Simulation summary

a-HfO₂ with a surface OH coverage of 6.7 per nm², trichloro(cyclopentadienyl)hafnium adsorbed on a full inhibitor layer of butanethiol (bound by BuSH + OH* → C4H9S* + H2O; 3.3 per nm²), less one molecule per cell,, 1.19 nm² cell; transition-state theory on HSE06-D3(BJ)//r²SCAN+rVV10 (remark: not checked against measurements; one patch of a glass that a learned potential made; with estimated vibrations); Arrhenius activation energy of molecular desorption (250 °C) 1.70 eV; log10 of the rate constant of molecular desorption in s⁻¹ (150 °C) -1.8; log10 of the rate constant of molecular desorption in s⁻¹ (250 °C) 2.1; log10 of the rate constant of molecular desorption in s⁻¹ (350 °C) 4.7
clean TiN(100), reaction [C6H5S]* + Mo(CO)6 → [C6H5S]Mo(CO)5* + CO at a full inhibitor layer of benzenethiol (bound by PhSH → C6H5S* + ½ H2; 2.8 per nm²), 1.78 nm² cell, gas at 10 Pa; transition-state theory on r²SCAN+rVV10 (remark: not checked against measurements; an unconfirmed saddle; its electronic state is in doubt; the separated products may be too high; with estimated vibrations); log10 of the net rate per site in s⁻¹, ignoring competing reactions (150 °C) -9.8; log10 of the net rate per site in s⁻¹, ignoring competing reactions (250 °C) -8.3; log10 of the net rate per site in s⁻¹, ignoring competing reactions (350 °C) -7.2